At the r²SCAN with HSE06 band edges level, Ga vacancy in GaAl2P3 (space group Cc) (remark: further charges may be stable) shows an unpaired-spin count for q = +3 of 0.00 and an unpaired-spin count for q = +1 of 0.00.